P63/mmc VP(10-10) on I4/mmm Rb2HgO2(001)
functional: r2SCAN+rVV10
minimum interfacial distance: 3.48 angstrom
interface dipole: 1.88 eV

orthorhombic YSi(111)/cubic SrZrO3(110) stack, coincidence cell 3
functional: r2SCAN+rVV10
minimum interfacial distance: 2.13 angstrom
interface dipole: 1.01 eV

face-centered cubic Ag(110)/tetragonal CuGaSe2(110) stack
functional: r2SCAN+rVV10
minimum interfacial distance: 2.57 angstrom
interface dipole: -0.642 eV

α-Al(100)/hexagonal InN(10-10) stack
functional: r2SCAN+rVV10
minimum interfacial distance: 1.87 angstrom
interface dipole: -0.0417 eV

Cmcm NiB(010) on I-42m Cu2CdGeTe4(001)
functional: r2SCAN+rVV10
minimum interfacial distance: 2.07 angstrom
interface dipole: 0.636 eV

cubic ScPt3(100)/β-FeSi2(110) stack
functional: r2SCAN+rVV10
minimum interfacial distance: 2.24 angstrom
interface dipole: 0.243 eV

hexagonal Sr(10-11)/tetragonal AlInP2(100) [zincblende (110)] stack
functional: r2SCAN+rVV10
minimum interfacial distance: 2.88 angstrom
interface dipole: -2.41 eV

tetragonal ZrSiS(001)/rhombohedral GeTe(11-20) stack
functional: r2SCAN+rVV10
minimum interfacial distance: 3.09 angstrom
interface dipole: 0.122 eV

P21/m ZrTe3(001) on F-43m BAs(110)
functional: r2SCAN+rVV10
minimum interfacial distance: 2.40 angstrom
interface dipole: -0.160 eV

hexagonal Ti2AlC(0001)/orthorhombic Ca2Sn(100) stack
functional: r2SCAN+rVV10
minimum interfacial distance: 2.85 angstrom
interface dipole: 2.80 eV

CsCl-type PrCd(100)/cubic ZnGa2O4(100) stack
functional: r2SCAN+rVV10
minimum interfacial distance: 2.25 angstrom

trigonal SiTe2(0001)/monoclinic In2Ge2O7(110) stack, coincidence cell 3
functional: r2SCAN+rVV10
minimum interfacial distance: 2.98 angstrom
interface dipole: -0.613 eV

fcc Pt(100)/orthorhombic Ba3P4(010) stack
functional: r2SCAN+rVV10
minimum interfacial distance: 2.29 angstrom
interface dipole: 2.89 eV

fcc Pt(100)/cubic BN(110) stack
functional: r2SCAN+rVV10
minimum interfacial distance: 2.08 angstrom
interface dipole: 0.353 eV

orthorhombic Si2CN4(100)/SiO2(100) (P41212) stack
functional: r2SCAN+rVV10
minimum interfacial distance: 1.63 angstrom

I41/amd YSi2(001) on Pa-3 RuSe2(100)
functional: r2SCAN+rVV10
minimum interfacial distance: 2.32 angstrom
interface dipole: 0.189 eV

tetragonal WB(001)/orthorhombic Cs2S3(010) stack
functional: r2SCAN+rVV10
minimum interfacial distance: 2.56 angstrom
interface dipole: 2.33 eV

fcc Cu(110)/α-SrTa2O6(001) stack
functional: r2SCAN+rVV10
minimum interfacial distance: 1.94 angstrom
interface dipole: 1.10 eV

face-centered cubic Ag(100)/orthorhombic CaH2(001) stack, coincidence cell 3
functional: r2SCAN+rVV10
minimum interfacial distance: 1.89 angstrom
interface dipole: 1.67 eV

cubic TiN(100)/cubic AgCl(100) stack
functional: r2SCAN+rVV10
minimum interfacial distance: 2.53 angstrom
interface dipole: -1.81 eV

Fm-3m Fe3Al(111) on R-3m Ge4As2Te7(0001)
functional: r2SCAN+rVV10
minimum interfacial distance: 2.52 angstrom
interface dipole: -0.599 eV

α-Al(100)/olivine-type Ca2GeO4(100) stack
functional: r2SCAN+rVV10
minimum interfacial distance: 1.83 angstrom
interface dipole: 3.23 eV

WC-type MoP(0001)/tetragonal Sr3SiO5(110) stack
functional: r2SCAN+rVV10
minimum interfacial distance: 1.57 angstrom
interface dipole: 4.04 eV

fcc Rh(110)/orthorhombic InS(010) stack, coincidence cell 4
functional: r2SCAN+rVV10
minimum interfacial distance: 2.17 angstrom
interface dipole: -1.20 eV